PBEsol ΔSCF on r2SCAN+rVV10 geometries predicts that a Si atom (bonded to 4 O, and to O of the surface) of intact adsorbed Si(OEt)4 on clean monoclinic HfO₂(1̄11) surface (adsorbate coverage of 0.76 per nm²) (remark: not checked against measurements) has a core-level Si 2p3/2 binding-energy shift (relative to Si bonded to 4 O in gaseous Si(OEt)4) of 0.67 eV.
PBEsol gives the band of the O-H stretch of weakly hydrogen-bonded OH bonded to Si (2 modes per cell) at the reacting site before the step O-SiMe3* + [AlMe2(OiPr)]2 → O-Al2Me3(OiPr)2* + SiMe4 (earlier: SiMe3(NMe2) binds at O-H and loses NMe2 as HNMe2) on α-cristobalite SiO₂(101) with a single-silanol density of 4.9 nm⁻² (1.6 nm² supercell) a mean length of the bonds involved in the stretch of 0.979 angstrom.